* Si(nPr)(OMe)3 adsorbed on Si(100)-(2×1), with one H on each dimer atom, associative (non-dissociative) adsorption at 0.42 nm⁻²: HSE06-D3//r²SCAN+rVV10 (remark: not checked against measurements) adsorption energy (negative if bound) -0.62 eV